First-principles data

Z-phase TaCrN ((001) plane strained biaxially by -0.75%) was studied in PBEsol+DMFT, where its largest persistent d-electron local moment in the paramagnet equals 0.103 μB, its maximum equal-time d-shell moment equals 1.865 μB and its quasiparticle mass enhancement factor m*/mb equals 1.192.

Within PBEsol+DMFT, ZrNb3C4 (Pm-3m) is found to have a largest persistent d-electron local moment in the paramagnet of 0.085 μB, a maximum equal-time d-shell moment of 1.651 μB and a quasiparticle mass enhancement factor m*/mb of 1.046.

Sn2TiS2Se4 (P-3m1) ((0001) plane strained biaxially by +1.5%) was studied in PBEsol+DMFT, where its largest persistent d-electron local moment in the paramagnet equals 0.043 μB and its maximum equal-time d-shell moment equals 1.402 μB.

Within PBEsol+DMFT, RuTaO4 (I41md) is found to have a largest persistent d-electron local moment in the paramagnet of 0.814 μB and a maximum equal-time d-shell moment of 1.441 μB.